Computed values

compound	system	functional	remark	result
a-In–Ga–Zn–O with cation ratio In:Ga:Zn = 3:1:2	O atom (bonded to 3 In at 2.05 to 2.08 Å), defect-free, quenched sample 2	DFT-r2SCAN	such values missed their lab check; a learned potential made the glass	nuclear quadrupole coupling constant C_Q of ¹⁷O 4.41 MHz; electric field gradient asymmetry parameter 0.38
the gas-phase dissociative electron attachment e⁻ + CF3OCF=CF2 → CF3OCCF2 + F⁻	parent molecule: perfluoro(methyl vinyl ether)	PBE0-D3(BJ)//ωB97X-D3(BJ)	not checked against measurements	thermodynamic threshold (T = 0 K) 1.94 eV